Simulation summary

crystal & system & functional & remark & initial-state Bader charge of Si (no core hole) [e] & atoms-in-molecules (AIM) charge on Si with the core vacancy present and its charge counted [e] \\
\hline
dried a-SiO$_{2}$ with strained, exposed Si atoms and 1.4 free OH groups per nm² & surface Si atom (bonded to 4 O, and to N of the adsorbate; 1.4 Å below the adsorbate-free surface's top heavy atom) beside intact adsorbed SiMe2(NMe2)2, surface coverage 0.69 nm⁻² & r2SCAN on r2SCAN+rVV10 geometries & one small patch, and a learned potential made the glass; the surface is metastable, as it has a lower form & 3.20 & 3.21 \\
4H-SiC(000$\bar{1}$) surface with each topmost C atom capped by one H atom & surface Si atom (bonded to 4 C; 0.6 Å below the surface's top heavy atom; one of 12 alike) & r2SCAN on r2SCAN+rVV10 geometries & - & 2.77 & 1.72 \\